Simulation summary

TiCl4 adsorbed on bare Mo(110), coverage 0.89 per nm², intact
functional: vdW-DF2
remark: partly dissociated, with a bond stretched by over 18%; at best metastable, as a reacted form is lower in r2SCAN+rVV10
closest bonding distance of adsorbate Ti to surface Mo: 2.65 angstrom